FeV$_{3}$Nb$_{2}$ in R-3m, -3% biaxial strain in the (0001) plane by r²SCAN -> DOS within ~0.2 eV of E$_{F}$ 0.900 states/eV per atom, strain energy 23.71 meV per atom, mean in-plane stress σ$_{∥}$ (positive = tensile) -8.817 GPa
Cu$_{2}$PdFe in P4mm by TM -> net magnetization 0.8 Bohr magnetons per atom
Sc$_{3}$YC$_{2}$S$_{2}$ in P3m1 by PBEsol -> formation energy per atom -1.4 eV/atom
BiNiLa in F-43m, +1.2% shear strain between [001] and [110] by PBEsol (remark: without LO-TO splitting) -> top zone-centre optical mode 143 cm-1
AlCo$_{3}$W$_{2}$ in Cmmm by PBEsol -> cell volume per atom 12 Å³ per atom
ordered MgS$_{0.6}$Se$_{0.4}$ in Cm, -1.2% biaxial strain in the (001) plane by r²SCAN -> total (electronic + ionic) dielectric constant 6
VMn2Al in I4/mmm by PBEsol+DMFT -> maximum long-time d-shell magnetic moment in the paramagnetic phase 1.499 μ_B, largest unscreened (instantaneous) d-shell local moment 2.501 μ_B, quasiparticle mass renormalisation 2.921
Pb$_{3}$SnMo$_{2}$ in Fmm2 by r²SCAN -> ρ$_{calc}$ 11.60 g/cc, mean nearest-neighbor separation 2.888 Å, lattice constant a 5.487 Å, b 9.808 Å, cell length c 9.921 Å, average distance from Sn to its 15 nearest neighbors 3.363 Å
Cd$_{2}$Al$_{3}$ZnCa$_{3}$ in P-62m by PBEsol -> elastic stiffness constant C$_{33}$ 96.96 GPa, elastic stiffness constant C$_{44}$ 50.14 GPa, polycrystalline Poisson's ratio ν (Hill average) 0.218, polycrystalline longitudinal sound velocity 4.893 km s⁻¹, transverse acoustic velocity v$_{T}$ in polycrystalline form 2.938 km s⁻¹, θ$_{D}$^el 343.8 K
Ir$_{3}$Si in I4/mcm by LDA -> DOS within ~0.4 eV of E$_{F}$ 0.618 states/eV per atom
CdLiNaO$_{2}$ in C2/m by HSE06 -> calculated electronic band gap 2.4 eV
AlCoRuTa in P4mm by PET-OMat-S (machine-learned potential) -> lowest zone-center optical phonon frequency (negative if imaginary) 140.7 cm-1
α-quartz GeO$_{2}$ in P3$_{1}$21, +3% biaxial strain in the (0001) plane, other dimensions held by LDA -> strain energy 6.312 meV per atom, mean in-plane stress σ$_{∥}$ (positive = tensile) 2.524 GPa
Pt$_{2}$YLa in Amm2, +1.6% biaxial strain in the (001) plane by HSE06 -> DOS within ~0.2 eV of E$_{F}$ 0.546 states/eV per atom, average v$_{F}$ 5.497 10⁵ m/s, strain energy 4.811 meV per atom, mean in-plane stress σ$_{∥}$ (positive = tensile) 1.985 GPa
Zn3SnSeTe3 in P4/mmm by r²SCAN -> lowest zone-center optical phonon frequency (negative if imaginary) -113.7 cm-1
InNi$_{4}$Sb in C2/m, on the lattice of Ni4AgSb by r²SCAN -> mean nearest-neighbor separation 2.578 Å, mean In-site bond distance (CN = 12) 2.654 Å